Simulation summary

With PBEsol, we obtain for Cd2SeTe in R3m a total-energy difference E − E_P3m1 of -1.17 meV atom⁻¹.
With Stillinger-Weber (force field), we obtain for Zn2SSe in P-4m2 a total-energy difference E − E_P3m1 of 0.32 meV atom⁻¹.
With PET-OMat-S (machine-learned potential), we obtain for rock-salt SiC in Fm-3m a total-energy difference E − E_P3m1 of 752.6 meV atom⁻¹.
Calculations on CdZnS2 in R3m with PET-MAD-S 1.6+D3(BJ) (machine-learned potential) yield a total-energy difference E − E_P3m1 of -0.90 meV atom⁻¹.
Calculations on delafossite CuAlO2 in R-3m with SevenNet-0 (machine-learned potential) yield a total-energy difference E − E_P3m1 of -445.8 meV atom⁻¹.
Calculations on TiNb in R-3m with LDA (remark: doubtful: it includes the strain energy of another functional's geometry) yield a total-energy difference E − E_P3m1 of 21.96 meV atom⁻¹.
Calculations on CuPt-ordered In2PAs with PBEsol yield a total-energy difference E − E_P3m1 of -1.70 meV atom⁻¹.
Calculations on Pb2STe in R-3m with SCAN yield a total-energy difference E − E_P3m1 of -50.53 meV atom⁻¹.
With r2SCAN, we obtain for ReRu in Pm-3m (remark: doubtful: it includes the strain energy of another functional's geometry) a total-energy difference E − E_P3m1 of 608.4 meV atom⁻¹.
Calculations on CuPt-ordered InGaSb2 in R3m with MACE-MPA-0 (machine-learned potential) yield a total-energy difference E − E_P3m1 of -1.64 meV atom⁻¹.
Calculations on Mg3ZnO4 in R-3m with LDA yield a total-energy difference E − E_P3m1 of -88.32 meV atom⁻¹.
With revTPSS, we obtain for 3C-GeC (remark: doubtful: it includes the strain energy of another functional's geometry) a total-energy difference E − E_P3m1 of 0.84 meV atom⁻¹.
Calculations on 4H-ZnS in P63mc with PBE yield a total-energy difference E − E_P3m1 of 0.66 meV atom⁻¹.
With r2SCAN, we obtain for perovskite YScO3 (remark: doubtful: it includes the strain energy of another functional's geometry) a total-energy difference E − E_P3m1 of -105.2 meV atom⁻¹.
With PBE, we obtain for RuCo in R-3m (remark: doubtful: it includes the strain energy of another functional's geometry) a total-energy difference E − E_P3m1 of 73.43 meV atom⁻¹.
Calculations on CuIn in Pm-3m with LDA (remark: doubtful: it includes the strain energy of another functional's geometry) yield a total-energy difference E − E_P3m1 of -84.91 meV atom⁻¹.
Calculations on SnGe in P6_3mc with LDA (remark: doubtful: it includes the strain energy of another functional's geometry) yield a total-energy difference E − E_P3m1 of -37.87 meV atom⁻¹.
With PBEsol, we obtain for CuAu-ordered CuInTe2 a total-energy difference E − E_P3m1 of -51.08 meV atom⁻¹.
With r2SCAN+rVV10, we obtain for HgMgSe2 in R3m (remark: doubtful: it includes the strain energy of another functional's geometry) a total-energy difference E − E_P3m1 of 3.27 meV atom⁻¹.
With LDA (VWN), we obtain for CuPt-ordered InGaAs2 (remark: doubtful: it includes the strain energy of another functional's geometry) a total-energy difference E − E_P3m1 of -13.50 meV atom⁻¹.
With PET-OMat-S (machine-learned potential), we obtain for FePd in Pm-3m (remark: not the ground state) a total-energy difference E − E_P3m1 of 50.81 meV atom⁻¹.
Calculations on SnSi2 in P6/mmm with MACE-MPA-0 (machine-learned potential) yield a total-energy difference E − E_P3m1 of 253.1 meV atom⁻¹.
With revPBE, we obtain for TiTa in R-3m (remark: doubtful: it includes the strain energy of another functional's geometry) a total-energy difference E − E_P3m1 of -12.65 meV atom⁻¹.
With PBE+D3, we obtain for CdHgSe2 in P-4m2 a total-energy difference E − E_P3m1 of -2.65 meV atom⁻¹.